Calculated properties

We ran rev-vdW-DF2 on Cu(CF3C(O)CC(CF3)O)(hfac) adsorbed on Al/Cu-terminated η2-CuAl(001) (axes b < c < a) (hfac: hexafluoroacetylacetonate) (remark: this method missed its lab check; some starts fell apart, so it may be short-lived) and found that its formation energy with Cu(s), H₂O(g), CH₄(g), HF(g) and H₂(g) as reference species is 15.34 eV.
We ran HISS on interstitial H near the interface of amorphous Al2O3 on SnO(001) (4.9 Å into the amorphous Al2O3 from interface 2, bonded to 1 O at charge +1, bonded to 2 Al at charge -1, Fermi level at the VBM of SnO, against H2 molecules) (remark: one site in one model; not checked against measurements) and found that its formation energy of the defect with charge q = +1 is 0.53 eV and its formation energy of the defect with charge q = 0 is 2.37 eV.
We ran optB88-vdW//rev-vdW-DF2 on Ir(CH₂CHCH₂)₂* on Ir(100) (remark: the same calculation in rev-vdW-DF2 missed its lab check) and found that its ΔEf (vs. Ir(s), CH₄(g), H₂(g)) is 3.57 eV.
When SiIOCH₃ on the Si-terminated ZrSi₂(021) surface (axes c < a < b) is calculated with RPBE//rev-vdW-DF2 (remark: the same calculation in rev-vdW-DF2 missed its lab check), the ΔE_form against gas-phase CH₄, H₂O, SiH₄, HI and H₂ is -0.40 eV.
When interstitial hydrogen near the HfO₂/Ge(001) heterointerface (2.3 Å into the Ge from interface 2, the lower (001) face of Ge against HfO2, bonded to 2 Ge at charge +1, bonded to 1 Ge at charge -1, Fermi level at the VBM of Ge, against H2 molecules) is calculated with HSE (remark: one site in one model; not checked against measurements), the formation energy of the defect with charge q = +1 is 1.13 eV and the formation energy of the defect with charge q = 0 is 1.56 eV.
We ran r²SCAN+rVV10//rev-vdW-DF2 on Ta(CH₃)₂(NH)Cl₂ adsorbed on the N termination of epsilon-TaN(101̄1) (remark: the same calculation in rev-vdW-DF2 missed its lab check; some starts fell apart, so it may be short-lived) and found that its formation energy with Ta(s), CH₄(g), HCl(g), NH₃(g) and H₂(g) as reference species is -5.06 eV.
When V_O defect in the interface region of Al₂O₃ on Ge(001) (0.6 Å into the amorphous Al2O3 from interface 2, the lower (001) face of Ge against Al2O3, at a site bonded to 1 Al + 2 Ge, Fermi level at the VBM of Ge, against O2 molecules) is calculated with HISS (remark: one site in one model; not checked against measurements), the formation energy of the defect with charge q = 0 is 3.88 eV and the formation energy of the defect with charge q = -1 is 5.72 eV.
We ran RPBE on r²SCAN geometries on a neutral Ir vacancy defect in iridium monosilicide in Pnma, orthorhombic (remark: not checked against measurements) and found that its formation energy referenced to bulk Ir is 1.65 eV.
We ran r²SCAN+rVV10//rev-vdW-DF2 on C₂H₅(ads) on Ru(0001) at a preadsorbed 1,5-COD coverage of 1.3 nm⁻² (1.59 nm² cell, cod: 1,5-cyclooctadiene) (remark: the same calculation in rev-vdW-DF2 missed its lab check on clean surfaces) and found that its formation energy ΔEf with respect to gaseous CH₄ and H₂ is 0.95 eV.
When MoCp2 adsorbed on Si-terminated hexagonal MoSi2(10-11) is calculated with RPBE//rev-vdW-DF2 (remark: the same calculation in rev-vdW-DF2 missed its lab check; the surface itself rearranges), the ΔEf (vs. Mo(s), CH₄(g), H₂(g)) is 12.77 eV.
When O_i in a-In-Ga-Zn-O (In:Ga:Zn = 4:1:1) (at a site where it sits at charge 0 as a peroxide ion, one O bonded to In at 2.15 and 2.37 Å, the other O to In at 2.15, 2.28 and 2.38 Å, EF at the CBM, referenced to ½O₂) is calculated with r²SCAN (remark: a learned potential made the glass; not checked against measurements, and a related check on crystals missed; one site in one model; includes a lasting rearrangement of the glass), the formation energy at charge -2 is -0.62 eV.
We ran HSE on interstitial oxygen near the interface between amorphous SiO₂ and the underlying amorphous InGaZnO₄ (4.7 Å into the amorphous InGaZnO4 from interface 1, bonded to 1 Ga + 1 In + 1 O at charge +2, bonded to 2 Ga + 2 In at charge -2, Fermi level at the VBM of amorphous InGaZnO4, against O2 molecules) (remark: one site in one model; includes a wider rearrangement of the stack; not converged with the cell's size; not checked against measurements) and found that its formation energy of the defect with charge q = -1 is 3.64 eV and its formation energy of the defect with charge q = -2 is 4.94 eV.
When O_i near the SiO₂/4H-SiC(11̄00) interface (0.0 Å into the 4H-SiC from interface 2, bonded to 1 C + 1 Si at charge +1, bonded to 2 Si at charge -2, Fermi level at the VBM of 4H-SiC, against O2 molecules) is calculated with HSE (remark: one site in one model; not checked against measurements), the formation energy of the defect with charge q = +1 is -0.49 eV and the formation energy of the defect with charge q = 0 is -0.60 eV.
We ran RPBE//rev-vdW-DF2 on the CCHCHCHC adsorbate on the IrAl(110) slab with mixed Al–Ir termination and a pre-existing Al adlayer of 15.6 atoms/nm² (lateral cell area: 1.02 nm²) (remark: the same calculation in rev-vdW-DF2 missed its lab check on clean surfaces) and found that its formation energy ΔEf with respect to gaseous CH₄ and H₂ is 7.38 eV and its ΔE_ads relative to the clean surface (positive = weaker adsorption) is 0.32 eV.
When the SiBrN(CH₃)₂–TiSi₂(131) adsorption system (Strukturbericht C54 substrate, Si/Ti termination, Miller indices in the a < b < c setting) is calculated with rev-vdW-DF2 (remark: this method missed its lab check; a pose with a barely broken bond is lower; some starts fell apart, so it may be short-lived), the ΔE_form against gas-phase CH₄, NH₃, SiH₄, HBr and H₂ is -1.11 eV.
When the F dopant at the O site of amorphous In-Ga-O with cation ratio In:Ga = 3:1 (fourfold O site in the pristine host with Ga at 1.85 Å and In at 2.17, 2.31 and 2.32 Å, EF = EC, ½F₂ and ½O₂ as references) is calculated with DD-PBE0 (remark: a learned potential made the glass; not checked against measurements; one site in one model), the formation energy at charge +1 is -0.48 eV.
When Ti(NH3)CpCl adsorbed on N/Ti-terminated TiN(100) is calculated with r²SCAN+rVV10//rev-vdW-DF2 (remark: the same calculation in rev-vdW-DF2 missed its lab check), the formation energy with Ti(s), CH₄(g), HCl(g), NH₃(g) and H₂(g) as reference species is 1.81 eV.
When CHOH adsorbed on Mo(110) precovered with 2.9 (CH3)3CN per nm² (1.75 nm² cell) is calculated with r²SCAN+rVV10//rev-vdW-DF2 (remark: the same calculation in rev-vdW-DF2 missed its lab check on clean surfaces), the ΔEf (vs. CH₄(g), H₂O(g), H₂(g)) is 1.24 eV.
We ran RPBE//rev-vdW-DF2 on PH₂ adsorbed on the Al/Cu-terminated (101) surface of θ-CuAl₂ (remark: the same calculation in rev-vdW-DF2 missed its lab check) and found that its formation energy ΔEf with respect to gaseous PH₃ and H₂ is -0.40 eV.
We ran HSE on an N vacancy near the interface of SiO2 on the polar faces of Al0.25Ga0.75N (5.8 Å into the Al0.25Ga0.75N from interface 2, the N face, (000-1), of Al0.25Ga0.75N against SiO2, at a site bonded to 2 Al + 2 Ga, Fermi level at the VBM of Al0.25Ga0.75N, against N2 molecules) (remark: one site in one model; includes a wider rearrangement of the stack; not checked against measurements) and found that its formation energy of the defect with charge q = +2 is 0.88 eV, its formation energy of the defect with charge q = +1 is 1.60 eV, its formation energy of the defect with charge q = 0 is 4.94 eV and its formation energy of the defect with charge q = -1 is 8.43 eV.
When Cl interstitial defect in a low-density amorphous InGaZnO₄ network (5.53 g cm⁻³) (where at charge -1 it settles as chloride, Cl forming 2.23 Å and 2.44 Å bonds to Zn, Fermi level at the bottom of the conduction band, ½Cl₂ as the reference state) is calculated with HSE (remark: a learned potential made the glass; not checked against measurements; one site in one model), the formation energy at charge -1 is -1.42 eV.
When N on O's site near the interface of amorphous Al2O3 on amorphous InGa3Zn2O8 (6.3 Å into the amorphous InGa3Zn2O8 from interface 1, at a site bonded to 1 Ga + 2 In + 1 Zn, Fermi level at the VBM of amorphous InGa3Zn2O8, against N2 molecules and O2 molecules) is calculated with HISS (remark: one site in one model; not converged with the cell's size; not checked against measurements), the formation energy of the defect with charge q = +1 is 2.14 eV.
When CH₃CHOH* on Rh(111) bearing 2.5 pre-adsorbed N,N′-dimethylacetamidinate (Me-amd) ligands per nm² (1.57 nm² cell, Me-amd: N,N'-dimethylacetamidinate) is calculated with r²SCAN+rVV10//rev-vdW-DF2 (remark: the same calculation in rev-vdW-DF2 missed its lab check on clean surfaces; the slab's lower magnetic state isn't used), the ΔEf (vs. CH₄(g), H₂O(g), H₂(g)) is 1.33 eV.
We ran HSE on interstitial O near the interface of HfSiO4 on Si(001) (0.5 Å into the Si from interface 2, the lower (001) face of Si against HfSiO4, bonded to 2 Si at charge 0, Fermi level at the VBM of Si, against O2 molecules) (remark: one site in one model; not checked against measurements) and found that its formation energy of the defect with charge q = 0 is -4.24 eV.
When CC(O)CHC(O)O* on Pt(111) is calculated with RPBE//rev-vdW-DF2 (remark: the same calculation in rev-vdW-DF2 missed its lab check), the ΔEf (vs. CH₄(g), H₂O(g), H₂(g)) is 9.03 eV.
We ran HSE on Zn replacing Hf near the interface of an amorphous HfO₂ layer on amorphous InGaZnO₄ (located 1.3 Å from interface 2 within amorphous HfO₂, 6 O nearest neighbours, EF at VBM(a-InGaZnO₄), μ referenced to hcp Zn, hcp Hf) (remark: one site in one model; includes a wider rearrangement of the stack; a hybrid's energy for a metal is a doubtful reference; not checked against measurements) and found that its formation energy of the defect with charge q = +2 is 5.49 eV, its formation energy of the defect with charge q = +1 is 7.26 eV and its formation energy of the defect with charge q = 0 is 8.79 eV.
We ran HSE on interstitial carbon near the interface between amorphous HfO₂ and the underlying amorphous InGaZn₄O₇ (0.4 Å into the amorphous HfO2 from interface 2, bonded to 3 O at charge +4, bonded to 2 O + 1 Zn at charge +2, Fermi level at the VBM of amorphous InGaZn4O7, against graphite) (remark: one site in one model; not converged with the cell's size; its depth differs with its charge; not checked against measurements) and found that its formation energy of the defect with charge q = +4 is -9.47 eV.
When O_i near the SiO₂/Si₀.₅Ge₀.₅(001) interface, Si₀.₅Ge₀.₅ strained to Si (1.7 Å into the Si0.5Ge0.5 from interface 1, bonded to 2 Si at charge 0, bonded to 3 Si at charge -2, Fermi level at the VBM of Si0.5Ge0.5, against O2 molecules) is calculated with r²SCAN (remark: one site in one model; not checked against measurements), the formation energy of the defect with charge q = 0 is -4.52 eV.
We ran r²SCAN+rVV10//rev-vdW-DF2 on CH3CH2CCHCCHCH adsorbed on Co/Si-terminated CoSi2(110) (remark: the same calculation in rev-vdW-DF2 missed its lab check) and found that its formation energy ΔEf with respect to gaseous CH₄ and H₂ is 6.13 eV.
We ran HISS on an O vacancy near the a-Al₂O₃/monolayer-MoS₂ interface (in a-Al₂O₃, 2.8 Å from interface 2, site bonded to 3 Al, EF at the monolayer MoS₂ VBM, referenced to molecular O₂) (remark: one site in one model; a nearby site is lower; a lower state of another sort isn't counted; a lower structure may be missing; not checked against measurements) and found that its formation energy of the defect with charge q = +2 is 1.30 eV.
We ran HSE06 (relaxed in HSE06) on oxygen interstitial defect in a-In-Ga-O, In/Ga = 1/2 (where the defect of charge 0 is a peroxide species, first O coordinated to Ga at 1.95 Å and In at 2.18 Å, second to In at 2.14 and 2.15 Å, EF at the bottom of the conduction band, with respect to 1/2 O₂) (remark: a learned potential made the glass; not checked against measurements, and a related check on crystals missed; one site in one model; includes a lasting rearrangement of the glass) and found that its formation energy at charge -2 is -1.51 eV.
When adsorbed SiH₃SiH₂SiH₂ on the Ni-terminated δ-phase Ni₂Si(100) slab (lattice parameters b < a < c) with a preadsorbed Si coverage of 13.4 nm⁻² (lateral cell area: 1.05 nm²) is calculated with r²SCAN+rVV10//rev-vdW-DF2 (remark: the same calculation in rev-vdW-DF2 missed its lab check on clean surfaces; the surface itself rearranges), the formation energy ΔEf with respect to gaseous SiH₄ and H₂ is -1.33 eV.